compound  space group  case  method  remark  computed band gap [eV]  experiment
Y<sub>2</sub>S<sub>3</sub> (diyttrium trisulfide)  No. 70  -  WC  -  1.68  Y2S3 (monoclinic, P21/m): band gap 2.58 eV
C20H14N2S6  P21/c  at 1.5 GPa  HSE06+D3(BJ)  -  1.47  -
BaTiP<sub>2</sub>  No. 63  -  OFR2  -  0.00  -
MnAl6Ge2  P-62m  -  PBEsol  -  0.00  -
SbSc<sub>3</sub>Se<sub>6</sub>  No. 11  -  N12-SX  -  1.61  -
CuSn<sub>2</sub>O<sub>3</sub>  No. 99  -1.5% uniaxial strain along [110]  LDA  -  0.00  -
K2GeBr6  I4/m  on the lattice of K2GeCl6  HSE06  -  1.57  -
CrNi<sub>6</sub>P  No. 123  -  r2SCAN  -  0.00  -
CaRuO<sub>4</sub>  No. 141  -3% biaxial strain in the (001) plane, other dimensions held  HSE06  -  2.39  -
Lu<sub>2</sub>Co<sub>3</sub>NiSi<sub>4</sub>  No. 21  -  HSEsol  -  0.00  -
Ni<sub>3</sub>Au<sub>3</sub>Sn<sub>2</sub>  No. 6  +1.6% biaxial strain in the (001) plane  PBEsol  -  0.00  -
Zr<sub>5</sub>N<sub>4</sub>  No. 166  at 5 GPa  r2SCAN  -  0.00  -
BeFe<sub>2</sub>Si  No. 123  -  r2SCAN  -  0.00  -
Sr6AsP2At3  C2/m  C2/m order with 67% unlike pairs  HSEsol  -  2.19  -
CsPbI<sub>3</sub> (caesium lead triiodide)  No. 63  +0.8% biaxial strain in the (001) plane  B3LYP  -  3.49  -
MgCdHg<sub>4</sub>S<sub>6</sub>  No. 8  +1.6% uniaxial strain along [100]  revM11  -  5.87  -
In<sub>3</sub>BiTe<sub>2</sub>  No. 139  -  vdW-DF3-opt1  -  0.00  -
tetragonal calcium titanium trioxide  -  -0.75% uniaxial strain along [110]  GW (G₀W₀@HSE06)  -  4.40  unstrained CaTiO3 (perovskite): band gap 3.5 eV (approximate value)
Cs<sub>2</sub>MnF<sub>6</sub> (caesium hexafluoromanganate(IV))  No. 164  -1% biaxial strain in the (0001) plane  HSE06  -  5.40  -
Ca<sub>3</sub>BeGe<sub>6</sub>  No. 6  -  HISS  -  0.00  -
SiGe<sub>3</sub>  No. 156  +3% biaxial strain in the (0001) plane, other dimensions held  GFN1-xTB (tight binding)  doubtful: the gap is so narrow that the bands may be crossed or inverted  0.03  -
In4NPAs2  P3m1  at 1 GPa  HSE06  -  0.00  -
Li<sub>2</sub>HgSiSe<sub>4</sub>  No. 40  -  rev-vdW-DF2  -  1.04  -
8H-zinc monosulfide  No. 186  started as P63mc  HSE06  -  3.31  band gap 3.83 eV (8H)